Simulation summary

tetragonal CoFeMo$_4$B$_4$ in No. 83 | DFT (PBE) | magnetic moment: 0.20 Bohr magnetons per atom
rhombohedral SnV$_2$CdO$_6$ in No. 146 | PBEsol+U | magnetic moment: 0.20 Bohr magnetons per atom
BaYAgCuO5 in P4mm, +0.5% biaxial strain in the (001) plane | DFT (PBE) (remark: doubtful) | magnetic moment: 0.06 Bohr magnetons per atom
orthorhombic NiNa$_2$SbF$_7$ in No. 74 | PBE+U | magnetic moment: 0.00 Bohr magnetons per atom
tetragonal PdFe$_2$Ru in No. 123, pressurized to 6 GPa | DFT (PBEsol) (remark: doubtful) | magnetic moment: 0.00 Bohr magnetons per atom
CaAgCoAs2 in I-4m2, -1.5% biaxial strain in the (001) plane, other dimensions held | AM05 | magnetic moment: 0.00 Bohr magnetons per atom
tetragonal Hg$_2$MnS$_3$ in No. 119, biaxial ε$_∥$ = +0.5%, (100) plane | DFT (PBE) | magnetic moment: 0.00 Bohr magnetons per atom
orthorhombic VNiNa$_2$F$_7$ in No. 74 | r2SCAN meta-GGA | magnetic moment: 0.00 Bohr magnetons per atom
MgVHg6 in P-6m2 | BLYP | magnetic moment: 0.39 Bohr magnetons per atom
monoclinic PdMn in No. 12 | DFT (PBEsol) | magnetic moment: 0.00 Bohr magnetons per atom
rutile MnF2 in P42/mnm | PW91 (remark: not the ground state) | magnetic moment: 1.67 Bohr magnetons per atom
rhombohedral Co$_3$MnLi$_4$O$_8$ in No. 166 | optB86b-vdW+U (remark: doubtful: the run may have ended in a false, metastable or unconverged electronic or spin state) | magnetic moment: 0.84 Bohr magnetons per atom